First-principles data

Within r2SCAN+rVV10, a surface Ru atom (bonded to O and 9 Ru, and to O of the adsorbate; 1.1 Å below the adsorbate-free surface's top heavy atom) beside the adsorbed product of the step MeOH → OMe* + H* (MeOH dissociates at a bond to H) on Ru(0001), with a quarter layer of O in hcp hollows (2×2) (coverage 0.99 per nm²) (remark: the product may have lower forms) is found to have a Ru-O bond distance of 2.03 Å, a lower end of the Ru–Ru bond-length range of 2.59 Å, a Ru-Ru bond length (max) of 2.86 Å and a surface–adsorbate Ru–O bond length of 2.15 Å.